Calculated properties

HSE06 hybrid DFT gives phosphorus at the oxygen position (4-fold site) in hexagonal La2O3 (1 of 18 replaced) a calculated widest DOS gap near the Fermi level EF of 2.832 eV, a calculated energy of the lowest unoccupied state relative to the highest occupied state of 0.000 eV, a M_tot per cell of 1 Bohr magnetons and a highest spin moment of any atom of 0.505 Bohr magnetons. When undoped La2O3 (P-3m1) is measured, the band gap is 6.0 eV (approximate).
EAM (force field) predicts that the AuCu2 (11-20) surface (#164) (5.4 Å thick) has a specific surface energy of 1.6 J/m^2.
DFT (PBEsol) gives a neutral nitrogen-site vacancy (site 3 of 5) in InGa2Al2N5 (#160) (30-atom cell, chemical potentials of the pure elements) a formation enthalpy of 4.0 eV.
r2SCAN meta-GGA predicts that the PdSn4 (110) surface (#68) (5.6 Å thick) has an average distance from each atom to its closest neighbor of 2.695 Å, a slab thickness d between the centres of the outermost atoms of 4.622 Å and a shortest interatomic distance of 2.674 Å.
HSEsol predicts that a neutral K vacancy in KCaCO3F (P-6m2) (28-atom cell) has a calculated widest DOS gap near the Fermi level EF of 5.848 eV, a calculated energy of the lowest unoccupied state relative to the highest occupied state of 0.089 eV, a M_tot per cell of 0.977 Bohr magnetons and a highest spin moment of any atom of 0.136 Bohr magnetons.
MS2 gives Sn2Ge3CSi4 (Cm) (remark: doubtful: it includes the strain energy of another functional's geometry) an E_form of 0.3 eV per atom.
r2SCAN+rVV10 predicts that the Mg2SSe (110) surface (#123) (8.0 Å thick) (remark: doubtful: it includes the strain energy of another functional's geometry) has a specific surface energy of 0.6 J/m^2.
DFT (PBEsol) predicts that a neutral zirconium-on-hafnium antisite in Hf3ZrNb4N8 (#187) (periodic cell with 32 atoms) has a density of states within about 0.4 eV of the Fermi energy of 0.361 states/eV per atom.
DFT (PBEsol) gives HfSn2GeO8 (#47) a cell parameter a of 3.131 Å, a b of 6.660 Å, a length of lattice vector c of 6.690 Å, a crystallographic density Dx of 7.338 g/cm3, an average distance from each atom to its closest neighbor of 2.004 Å and a mean Sn–neighbor distance (6 nearest neighbors) of 2.067 Å.
HSE06@PBE predicts that Hf2ZrSnO8 (Cm) has a calculated electronic band gap of 5.3 eV.
DFT-LDA predicts that La substituting for Ca in CaHF (F-43m) (1 in 8) has a M_tot per cell of 0.995 Bohr magnetons and a highest spin moment of any atom of 0.123 Bohr magnetons.
DFT (PBEsol) predicts that the HfZr2Ti3N6 (100) surface (#12) (9.3 Å thick) has an average distance from each atom to its closest neighbor of 2.089 Å, a slab thickness d between the centres of the outermost atoms of 7.736 Å and a shortest interatomic distance of 2.000 Å.
DFT (PBE) predicts that Te substituting for Sb (site 2 of 5) in In2Ga4PSb5 (Pm) (1 in 10) has a density of states within about 0.4 eV of the Fermi energy of 0.126 states/eV per atom.
WC predicts that a neutral aluminum interstitial in wurtzite AlAs (As-rich limit, 48-atom supercell) (remark: doubtful: it includes the strain energy of another functional's geometry) has a formation enthalpy of 4.2 eV.
DFT (PBE) predicts that N substituting for O (4-fold site) in pyrochlore Pb2Ta2O7 (Fd-3m) (1 in 28) has a M_tot per cell of 1 Bohr magnetons and a highest spin moment of any atom of 0.423 Bohr magnetons.
DFT (PBE) predicts that the RuCuAl4 (100) surface (#129) (6.2 Å thick) has a work function Φ of 4.3 eV.